Zr₄ZnP (space group P4/mcc) | r²SCAN | ΔEf -0.68 eV per atom
PrTbNBr₃ (space group C2/m) | r2SCAN+rVV10 | ΔEf -2.11 eV per atom
K2VW3O12 (space group C2/m) | r2SCAN+U | ΔEf -2.29 eV per atom
NaHgGaF₆ (space group P3̄1c) | r²SCAN | ΔEf -2.50 eV per atom
Cr₂C (space group Pnma) | r²SCAN | ΔEf 0.10 eV per atom
LaNi₉Si₂ (space group I4₁/amd) | r²SCAN | ΔEf -0.43 eV per atom
K₃Mg₂PdF₉ (space group P3̄m1) | r²SCAN | ΔEf -3.08 eV per atom
Tl₃BiSc₂Te₆ (space group C2/m) | r2SCAN+rVV10 | ΔEf -0.83 eV per atom